{"compound": "Cd₃Ca₇N₂", "space_group": "Cmmm", "method": "r2SCAN meta-GGA", "first-neighbor distance r(Ca–N) [Å]": 2.33, "smallest cadmium–cadmium separation d_min [Å]": 3.18, "first-neighbor distance r(Ca–Cd) [Å]": 3.41}
{"compound": "CuNiSb₂", "space_group": "P3̄m1", "method": "r2SCAN meta-GGA", "first-neighbor distance r(Ni–Cu) [Å]": 2.55, "first-neighbor distance r(Ni–Sb) [Å]": 2.61}
{"compound": "C₂₂H₂₄N₄O₄Zn", "space_group": "P1̄", "method": "r2SCAN+rVV10", "first-neighbor distance r(H–C) [Å]": 1.08, "first-neighbor distance r(C–O) [Å]": 1.27, "first-neighbor distance r(N–C) [Å]": 1.29, "smallest carbon–carbon separation d_min [Å]": 1.38, "first-neighbor distance r(Zn–O) [Å]": 2.05}
{"compound": "Ru₂YCaSi₄", "space_group": "Pm", "method": "r2SCAN meta-GGA", "first-neighbor distance r(Ru–Si) [Å]": 2.34, "first-neighbor distance r(Y–Si) [Å]": 2.97, "first-neighbor distance r(Ca–Si) [Å]": 2.99}
{"compound": "Ga₂PtMgCa", "space_group": "Imm2", "method": "r2SCAN meta-GGA", "first-neighbor distance r(Pt–Ga) [Å]": 2.46, "first-neighbor distance r(Mg–Pt) [Å]": 2.60, "first-neighbor distance r(Ca–Ga) [Å]": 3.21}
{"compound": "Tl2PrPmSe4", "space_group": "P2/m", "method": "r2SCAN+rVV10", "first-neighbor distance r(Pm–Se) [Å]": 2.95, "first-neighbor distance r(Pr–Se) [Å]": 2.98, "first-neighbor distance r(Tl–Se) [Å]": 3.29}
{"compound": "MnPbLi₂Br₆", "space_group": "R3", "method": "r2SCAN+U+rVV10", "first-neighbor distance r(Li–Br) [Å]": 2.63, "first-neighbor distance r(Mn–Br) [Å]": 2.68, "first-neighbor distance r(Pb–Br) [Å]": 2.96}
{"compound": "LaHfAuAs3", "space_group": "P21/m", "method": "r2SCAN meta-GGA", "first-neighbor distance r(Au–As) [Å]": 2.57, "first-neighbor distance r(Hf–As) [Å]": 2.71, "first-neighbor distance r(La–As) [Å]": 2.99}
{"compound": "Ra2LaRuO6", "space_group": "Fm-3m", "method": "r2SCAN meta-GGA", "first-neighbor distance r(Ru–O) [Å]": 1.96, "first-neighbor distance r(La–O) [Å]": 2.36, "first-neighbor distance r(Ra–O) [Å]": 3.06}
{"compound": "Mn₂YSi₂", "space_group": "I4/mmm", "method": "r2SCAN meta-GGA", "first-neighbor distance r(Mn–Si) [Å]": 2.38, "first-neighbor distance r(Y–Si) [Å]": 3.01}
{"compound": "C₂₇H₄₁NO₈S", "space_group": "P1", "method": "r2SCAN+rVV10", "first-neighbor distance r(H–N) [Å]": 1.02, "first-neighbor distance r(C–H) [Å]": 1.08, "first-neighbor distance r(C–O) [Å]": 1.21, "smallest carbon–carbon separation d_min [Å]": 1.34, "first-neighbor distance r(O–S) [Å]": 1.49}
{"compound": "Ir₃MgCa₂Ge₄", "space_group": "P4̄m2", "method": "r2SCAN meta-GGA", "first-neighbor distance r(Ir–Ge) [Å]": 2.45, "first-neighbor distance r(Mg–Ge) [Å]": 2.60, "first-neighbor distance r(Ca–Ge) [Å]": 3.20}